Computed values

Q: What does r²SCAN+rVV10 give for CrSi2O2N3 (space group Imm2)?
A: The density is 3.19 g/cm³ and the cohesive energy is 5.71 eV/atom.

Task: estimate the r²SCAN+rVV10 result for Hf6AlP2 (space group Fddd).
Answer: density 11.69 g/cm³, energy above competing phases -5 meV/atom, cohesive energy 6.54 eV/atom and states at Fermi level 0.30 per eV per atom

Task: estimate the r²SCAN result for half-Heusler ZrIrSb.
Answer: density 10.61 g/cm³, energy above competing phases -350 meV/atom and cohesive energy 6.23 eV/atom

Task: estimate the r²SCAN result for AuTaO4 (space group P2/c).
Answer: density 9.74 g/cm³, energy above competing phases 96 meV/atom and cohesive energy 5.56 eV/atom

Task: estimate the r²SCAN result for MgBe2P2 (space group P-4m2).
Answer: density 2.14 g/cm³ and cohesive energy 3.73 eV/atom

Q: What does r²SCAN+U+rVV10 give for Cu2O3 (space group R-3c)?
A: The density is 6.23 g/cm³ and the energy above competing phases is 159 meV/atom.

Q: What does r²SCAN give for Bi2IrO6 (space group R3)?
A: The density is 8.69 g/cm³, the cohesive energy is 4.18 eV/atom and the states at Fermi level is 0.33 per eV per atom.

Q: What does r²SCAN+rVV10 give for Ag3GaSnO5 (space group C2/m)?
A: The density is 7.36 g/cm³, the energy above competing phases is 50 meV/atom and the cohesive energy is 4.20 eV/atom.